* reaction Ru(CH2CHCHCH2)(PhEt)* → Ru(PhEt)* + CH2CHCHCH2* on Ru(0001), PhEt: ethylbenzene: harmonic transition-state theory on optB88-vdW//rev-vdW-DF2 (remark: the same calculation in rev-vdW-DF2 missed its lab check on barriers; DFT didn't follow the whole path) log10(kf/s⁻¹) at 200 °C 7.0, log10(kf/s⁻¹) at 300 °C 7.9, log10(kf/s⁻¹) at 400 °C 8.6, log10 of the reverse rate coefficient in s⁻¹ per surface site at 300 °C, for unit coverages of the reacting species -0.3, log10 γ at 300 °C, γ = reaction probability per gas-surface collision 0.0
* reaction Pt(MeCp)(CH3)* → Pt(CH3)* + (MeCp)* on Si-terminated PtSi(011) (axes b < a < c): harmonic transition-state theory on rev-vdW-DF2 (remark: this method missed its lab check on barriers; the saddle has no imaginary mode on a rigid slab) log10(kf/s⁻¹) at 200 °C 11.6, log10(kf/s⁻¹) at 300 °C 11.9, log10(kf/s⁻¹) at 400 °C 12.1, log10 of the reverse rate coefficient in s⁻¹ per surface site at 300 °C, for unit coverages of the reacting species 8.2
* the reaction Al(CH3)3Cl* → Al(CH3)2Cl* + CH3* on Al/Co-terminated CoAl(110): harmonic transition-state theory on optB88-vdW//rev-vdW-DF2 (remark: the same calculation in rev-vdW-DF2 missed its lab check on barriers; no saddle, as the path falls straight to the products; further bonds break past the saddle) log10(kf/s⁻¹) at 200 °C 6.3, log10(kf/s⁻¹) at 300 °C 6.9, log10(kf/s⁻¹) at 400 °C 7.4, log10 of the reverse rate coefficient in s⁻¹ per surface site at 300 °C, for unit coverages of the reacting species -0.7
* the reaction cyclo[C(CHC)CHCHCHCH]* → CHCHCHC(CH)CHC* on Rh(111) precovered with 3.0 I per nm², 1.01 nm² cell: harmonic transition-state theory on optB88-vdW//rev-vdW-DF2 (remark: the same calculation in rev-vdW-DF2 missed its lab check on clean surfaces' barriers) log10(kf/s⁻¹) at 200 °C -1.3, log10(kf/s⁻¹) at 300 °C 1.2, log10(kf/s⁻¹) at 400 °C 3.0, log10 kr (s⁻¹) for the reverse reaction at 300 °C 9.3
* the reaction Ta(CH3O)4* → Ta(CH3O)3* + CH3O* on Si-terminated TaSi2(10-12): harmonic transition-state theory on optB88-vdW//rev-vdW-DF2 (remark: the same calculation in rev-vdW-DF2 missed its lab check on barriers) log10(kf/s⁻¹) at 200 °C 3.5, log10(kf/s⁻¹) at 300 °C 4.9, log10(kf/s⁻¹) at 400 °C 5.8
* C2H5* → C2H4* + H* on Co/Si-terminated CoSi2(110): harmonic transition-state theory on r2SCAN+rVV10//rev-vdW-DF2 (remark: the same calculation in rev-vdW-DF2 missed its lab check on barriers; the barrier may be too low, as DFT didn't follow the whole path) log10(kf/s⁻¹) at 200 °C 7.5, log10(kf/s⁻¹) at 300 °C 8.4, log10(kf/s⁻¹) at 400 °C 9.0, log10 of the reverse rate coefficient in s⁻¹ per surface site at 300 °C, for unit coverages of the reacting species 6.2
* the reaction Al(C2H5)2(acac)* → Al(C2H5)(acac)* + C2H5* on Al-terminated θ-CuAl2(001), acac: acetylacetonate: harmonic transition-state theory on r2SCAN+rVV10//rev-vdW-DF2 (remark: the same calculation in rev-vdW-DF2 missed its lab check on barriers) log10(kf/s⁻¹) at 200 °C 8.0, log10(kf/s⁻¹) at 300 °C 8.9, log10(kf/s⁻¹) at 400 °C 9.5, log10 of the reverse rate coefficient in s⁻¹ per surface site at 300 °C, for unit coverages of the reacting species 5.8, log10 γ at 300 °C, γ = reaction probability per gas-surface collision 0.0
* decomposition of adsorbed Mo(NH2)(HI)I to adsorbed Mo(NH2)I and HI over the Mo/N-terminated (001) surface of β-Mo2N: harmonic transition-state theory on r2SCAN+rVV10//rev-vdW-DF2 (remark: the same calculation in rev-vdW-DF2 missed its lab check on barriers) log10(kf/s⁻¹) at 200 °C 9.1, log10(kf/s⁻¹) at 300 °C 9.7, log10(kf/s⁻¹) at 400 °C 10.2
* reaction Al(N(CH3)2)2(EtCp)* → Al(N(CH3)2)(EtCp)* + N(CH3)2* on Al/Ir-terminated IrAl(110): harmonic transition-state theory on r2SCAN+rVV10//rev-vdW-DF2 (remark: the same calculation in rev-vdW-DF2 missed its lab check on barriers) log10(kf/s⁻¹) at 200 °C 1.3, log10(kf/s⁻¹) at 300 °C 3.4, log10(kf/s⁻¹) at 400 °C 4.9, log10 of the reverse rate coefficient in s⁻¹ per surface site at 300 °C, for unit coverages of the reacting species 2.5, log10 γ at 300 °C, γ = reaction probability per gas-surface collision 0.0
* CH2NH* dissociation to CH2* + NH* over the Ru/Si-terminated CsCl-type RuSi(110) slab: harmonic transition-state theory on rev-vdW-DF2 (remark: this method missed its lab check on barriers) log10(kf/s⁻¹) at 200 °C -1.0, log10(kf/s⁻¹) at 300 °C 1.5, log10(kf/s⁻¹) at 400 °C 3.4, log10 of the reverse rate coefficient in s⁻¹ per surface site at 300 °C, for unit coverages of the reacting species 0.6, log10 γ at 300 °C, γ = reaction probability per gas-surface collision -6.0
* reaction WF6* + SiCl3* → WF5* + SiCl3F* on the Si-terminated tetragonal WSi2(112) surface: harmonic transition-state theory on optB88-vdW//rev-vdW-DF2 (remark: the same calculation in rev-vdW-DF2 missed its lab check on barriers; a much lower path may exist; further bonds break past the saddle) base-10 logarithm of the per-site forward rate constant in s⁻¹ at 200 °C and unit coverages -5.5, base-10 logarithm of the per-site forward rate constant in s⁻¹ at 300 °C and unit coverages -2.4, base-10 logarithm of the per-site forward rate constant in s⁻¹ at 400 °C and unit coverages -0.2, log10 of the reverse rate coefficient in s⁻¹ per surface site at 300 °C, for unit coverages of the reacting species -1.3
* CH3CH2C(O)CHCHCHCH(a) → CH3CHC(O)CHCHCHCH(a) + H(a) on the Ir(111) facet: harmonic transition-state theory on rev-vdW-DF2 (remark: this method missed its lab check on barriers) log10(kf/s⁻¹) at 200 °C 8.4, log10(kf/s⁻¹) at 300 °C 9.0, log10(kf/s⁻¹) at 400 °C 9.5, log10 of the reverse rate coefficient in s⁻¹ per surface site at 300 °C, for unit coverages of the reacting species 5.2
* step in which adsorbed TiNF3 and adsorbed H react to give adsorbed TiNF2 and adsorbed HF on N/Ti-terminated TiN(100): harmonic transition-state theory on rev-vdW-DF2 (remark: this method missed its lab check on barriers; freeing the products takes more than this barrier; a reactant or product has no intact minimum) base-10 logarithm of the per-site forward rate constant in s⁻¹ at 200 °C and unit coverages -3.9, base-10 logarithm of the per-site forward rate constant in s⁻¹ at 300 °C and unit coverages -0.9, base-10 logarithm of the per-site forward rate constant in s⁻¹ at 400 °C and unit coverages 1.3
* CH2NH(a) → CHNH(a) + H(a) on the Mo(111) facet: harmonic transition-state theory on optB88-vdW//rev-vdW-DF2 (remark: the same calculation in rev-vdW-DF2 missed its lab check on barriers) log10(kf/s⁻¹) at 200 °C 8.0, log10(kf/s⁻¹) at 300 °C 8.9, log10(kf/s⁻¹) at 400 °C 9.5, log10 of the reverse rate coefficient in s⁻¹ per surface site at 300 °C, for unit coverages of the reacting species 7.3, log10 γ at 300 °C, γ = reaction probability per gas-surface collision 0.0
* reaction CoCp(CO)2* + H* → Co(CO)2* + CpH* on Co/Si-terminated CoSi(100): harmonic transition-state theory on RPBE//rev-vdW-DF2 (remark: only an estimate, as no saddle converged) base-10 logarithm of the per-site forward rate constant in s⁻¹ at 200 °C and unit coverages 2.5, base-10 logarithm of the per-site forward rate constant in s⁻¹ at 300 °C and unit coverages 4.6, base-10 logarithm of the per-site forward rate constant in s⁻¹ at 400 °C and unit coverages 6.1, log10 of the reverse rate coefficient in s⁻¹ per surface site at 300 °C, for unit coverages of the reacting species 1.6
* Si3H8(ads) → SiH3SiHSiH3(ads) + H(ads) on Si-terminated C54-phase TiSi2(111): harmonic transition-state theory on optB88-vdW//rev-vdW-DF2 (remark: the same calculation in rev-vdW-DF2 missed its lab check on barriers; it probably has a faster way to split) log10(kf/s⁻¹) at 200 °C 13.0, log10(kf/s⁻¹) at 300 °C 13.1, log10(kf/s⁻¹) at 400 °C 13.1, log10 of the reverse rate coefficient in s⁻¹ per surface site at 300 °C, for unit coverages of the reacting species 8.5, log10 γ at 300 °C, γ = reaction probability per gas-surface collision 0.0
* elementary reaction Ta(NH2)F3* + H* → Ta(NH2)F2* + HF* on ε-TaN(10-11) with N termination: harmonic transition-state theory on RPBE//rev-vdW-DF2 (remark: freeing the products takes more than this barrier; a reactant or product has no intact minimum) base-10 logarithm of the per-site forward rate constant in s⁻¹ at 200 °C and unit coverages -13.0, base-10 logarithm of the per-site forward rate constant in s⁻¹ at 300 °C and unit coverages -8.4, base-10 logarithm of the per-site forward rate constant in s⁻¹ at 400 °C and unit coverages -5.1
* the reaction Mo((CH3)3CN)2(N(CH3)2)2* + H* → Mo((CH3)3CN)2(N(CH3)2)* + HN(CH3)2* on Si-terminated Mo3Si(110): harmonic transition-state theory on r2SCAN+rVV10//rev-vdW-DF2 (remark: the same calculation in rev-vdW-DF2 missed its lab check on barriers; a lower path, on which other bonds change too, may exist) base-10 logarithm of the per-site forward rate constant in s⁻¹ at 200 °C and unit coverages 1.8, base-10 logarithm of the per-site forward rate constant in s⁻¹ at 300 °C and unit coverages 4.1, base-10 logarithm of the per-site forward rate constant in s⁻¹ at 400 °C and unit coverages 5.6, log10 of the reverse rate coefficient in s⁻¹ per surface site at 300 °C, for unit coverages of the reacting species -5.8
* the reaction SiHI* → SiH* + I* on Si-terminated NbSi2(10-12): harmonic transition-state theory on r2SCAN+rVV10//rev-vdW-DF2 (remark: the same calculation in rev-vdW-DF2 missed its lab check on barriers; the saddle is mainly another motion than the bond's breaking) log10(kf/s⁻¹) at 200 °C 6.8, log10(kf/s⁻¹) at 300 °C 7.8, log10(kf/s⁻¹) at 400 °C 8.5, log10 of the reverse rate coefficient in s⁻¹ per surface site at 300 °C, for unit coverages of the reacting species 1.0
* *SiIN(C(CH3)(NCH3))(CH3) → *SiN(C(CH3)(NCH3))(CH3) + *I on NiSi(111) (Ni/Si-term.): harmonic transition-state theory on r2SCAN+rVV10//rev-vdW-DF2 (remark: the same calculation in rev-vdW-DF2 missed its lab check on barriers; the surface itself rearranges) log10(kf/s⁻¹) at 200 °C 10.4, log10(kf/s⁻¹) at 300 °C 10.7, log10(kf/s⁻¹) at 400 °C 11.0, log10 of the reverse rate coefficient in s⁻¹ per surface site at 300 °C, for unit coverages of the reacting species 1.1
* the reaction Ni(tmeda)Cl2* → Ni(CH3N(CH3)CH2CHN(CH3)CH3)Cl2* + H* on Si-terminated NiSi2(111), tmeda: tetramethylethylenediamine: harmonic transition-state theory on rev-vdW-DF2 (remark: this method missed its lab check on barriers; a much lower path may exist; it probably has a faster way to split) log10(kf/s⁻¹) at 200 °C -13.2, log10(kf/s⁻¹) at 300 °C -8.5, log10(kf/s⁻¹) at 400 °C -5.2, log10 of the reverse rate coefficient in s⁻¹ per surface site at 300 °C, for unit coverages of the reacting species -2.5, log10 γ at 300 °C, γ = reaction probability per gas-surface collision -11.8
* the reaction SiH3SiH2SiH2* → SiH2SiH2* + SiH3* on Si-terminated hexagonal MoSi2(10-11): harmonic transition-state theory on r2SCAN+rVV10//rev-vdW-DF2 (remark: the same calculation in rev-vdW-DF2 missed its lab check on barriers; a bond is so stretched that an adsorbate may be little more than its pieces; only an estimate, as no saddle converged; further bonds break past the saddle) log10(kf/s⁻¹) at 200 °C 3.4, log10(kf/s⁻¹) at 300 °C 5.1, log10(kf/s⁻¹) at 400 °C 6.2
* surface reaction CH2CH(a) → CH2(a) + CH(a) over Al-terminated TiAl(110) (γ phase): harmonic transition-state theory on r2SCAN+rVV10//rev-vdW-DF2 (remark: the same calculation in rev-vdW-DF2 missed its lab check on barriers; the slab's lower magnetic state isn't used) log10(kf/s⁻¹) at 200 °C 4.8, log10(kf/s⁻¹) at 300 °C 6.3, log10(kf/s⁻¹) at 400 °C 7.4, log10 of the reverse rate coefficient in s⁻¹ per surface site at 300 °C, for unit coverages of the reacting species -2.1
* reaction Al(N(CH3)2)(Cp)* → Al(N(CH3)2)* + (Cp)* on Al-terminated Al3Ti(110): harmonic transition-state theory on r2SCAN+rVV10//rev-vdW-DF2 (remark: the same calculation in rev-vdW-DF2 missed its lab check on barriers; the saddle has no imaginary mode on a rigid slab) log10(kf/s⁻¹) at 200 °C 2.2, log10(kf/s⁻¹) at 300 °C 4.2, log10(kf/s⁻¹) at 400 °C 5.5, log10 of the reverse rate coefficient in s⁻¹ per surface site at 300 °C, for unit coverages of the reacting species 11.4